Calculated properties

With r2SCAN, we obtain for boron on the silicon sublattice at the Si-core Lomer dislocation in SiC (F-43m) (Burgers vector 1/2⟨110⟩, line along ⟨110⟩, glide plane (001), core structure: 5/7 ring, one defect per 12.3 Å of line) (remark: the crystal between the cell's cores is strongly sheared) a distance from B to its nearest atom (at the core, charge +1) of 1.56 Å, a Löwdin charge of B (at the core, charge +1) of 0.12 e, a distance of its best site from the core's centre (charge +1) of 2.8 Å and an excess Voronoi volume of its best site in the clean core (charge +1) of 13.5 %.
Calculations on B on Al's site at the As core of the perfect 60° dislocation in AlAs (F-43m) (Burgers vector 1/2⟨110⟩, line along ⟨110⟩, glide plane (111), core structure: glide set, with a 5/7 ring and a single period, one defect per 16.1 Å of line) with r2SCAN yield a distance from B to its nearest atom (at the core, charge 0) of 2.10 Å, a Löwdin charge of B (at the core, charge 0) of -0.38 e, a distance of its best site from the core's centre (charge 0) of 2.9 Å and an excess Voronoi volume of its best site in the clean core (charge 0) of -6.2 %.